When a Ga vacancy adjacent to a Si atom occupying a Ga lattice site (V_Ga–Si_Ga) in GaP (charge -1, spin 1/2, about C1 symmetry, nucleus: P with 3 Ga at 2.35 Å, with the most spin) is calculated with HSE (remark: the isotropic part lacks core polarization), the ³¹P principal hyperfine coupling constant (smallest in magnitude) is 286 MHz, the ³¹P principal hyperfine coupling constant (intermediate in magnitude) is 287 MHz and the ³¹P A-tensor principal component of greatest magnitude is 914 MHz.

We ran HSE on N on P's site next to P on In's site in zinc-blende InP (space group F-43m) (charge +1, spin 1/2, about C3v symmetry, nucleus: P with 3 P at 2.26 Å, part of the defect, 3.23 Å from the atom with the most spin) (remark: this charge is never the stable one; the isotropic part lacks core polarization) and found that its ³¹P principal hyperfine coupling constant (smallest in magnitude) is 355 MHz, its ³¹P principal hyperfine coupling constant (intermediate in magnitude) is 355 MHz and its ³¹P A-tensor principal component of greatest magnitude is 404 MHz.